compound & system & method & remark & harmonic vibrational frequency (intensity-weighted average) [1/cm] \\
\hline
(101) surface of α-cristobalite SiO$_{2}$ with 4.9 Q³ silanols/nm² & band of the Si-O stretch of OH bonded to Si (the lower in wavenumber of 2 such; 2 modes per cell) at the reacting site after the step O-H* + Mo(NMe2)4 → O-Mo(NMe2)3* + HNMe2, slab model with a cell area of 1.6 nm² & rev-vdW-DF2 & such values missed their lab check in r2SCAN+rVV10; the product may have lower forms & 879 \\